Calculated properties

We ran DFT (r2SCAN) on TlGaF6 (R-3, rhombohedral) and found that its ρ is 6.05 g cm⁻³, its formation energy with respect to competing phases is 14 meV/atom and its cohesive energy (E_coh) is 3.71 eV atom⁻¹.

When NpCu2As2 (P-3m1) is calculated with DFT (r2SCAN), the ρ is 9.01 g cm⁻³, the cohesive energy (E_coh) is 4.21 eV atom⁻¹ and the N(E_F) is 0.49 per eV per atom.

When ThCr2Si2-type TlCo2S2 (I4/mmm) is calculated with DFT (r2SCAN), the ρ is 6.81 g cm⁻³, the formation energy with respect to competing phases is 54 meV/atom, the cohesive energy (E_coh) is 3.87 eV atom⁻¹ and the N(E_F) is 0.39 per eV per atom.

When Ir4Ga4Sn (P4mm, tetragonal) (non-spin-polarized) is calculated with DFT (r2SCAN), the ρ is 14.05 g cm⁻³, the cohesive energy (E_coh) is 5.15 eV atom⁻¹ and the N(E_F) is 0.31 per eV per atom.

We ran DFT (r2SCAN) on K2Be3S4 (Ibam) and found that its ρ is 2.29 g cm⁻³, its formation energy with respect to competing phases is -26 meV/atom and its cohesive energy (E_coh) is 4.08 eV atom⁻¹.

When RbTe2O4Cl (P4/mmm, tetragonal) is calculated with r2SCAN+rVV10, the ρ is 5.41 g cm⁻³, the formation energy with respect to competing phases is 191 meV/atom and the cohesive energy (E_coh) is 3.54 eV atom⁻¹.

When bismuth pyrotitanate (Fd-3m, cubic) is calculated with DFT (r2SCAN), the ρ is 7.56 g cm⁻³, the formation energy with respect to competing phases is 56 meV/atom and the cohesive energy (E_coh) is 5.45 eV atom⁻¹.

When PaGeSe (I4/mmm, tetragonal) is calculated with r2SCAN+rVV10, the ρ is 9.73 g cm⁻³, the formation energy with respect to competing phases is -82 meV/atom, the cohesive energy (E_coh) is 5.70 eV atom⁻¹ and the N(E_F) is 0.86 per eV per atom.

We ran r2SCAN+rVV10 on Ca3PF3 (Pm-3m, cubic) and found that its ρ is 2.39 g cm⁻³, its formation energy with respect to competing phases is 369 meV/atom and its cohesive energy (E_coh) is 4.71 eV atom⁻¹.

We ran DFT (PBE) on Heusler Cu2ZrAl and found that its ρ is 6.67 g cm⁻³, its formation energy with respect to competing phases is -4 meV/atom, its cohesive energy (E_coh) is 4.54 eV atom⁻¹ and its N(E_F) is 0.33 per eV per atom.

When La2NiI (Pnma) is calculated with r2SCAN+rVV10, the ρ is 6.46 g cm⁻³, the formation energy with respect to competing phases is 42 meV/atom, the cohesive energy (E_coh) is 4.47 eV atom⁻¹ and the N(E_F) is 0.57 per eV per atom.

When Ni2Be (I4/mmm) is calculated with DFT (PBE), the ρ is 7.33 g cm⁻³, the formation energy with respect to competing phases is 5 meV/atom, the cohesive energy (E_coh) is 4.72 eV atom⁻¹ and the N(E_F) is 0.63 per eV per atom.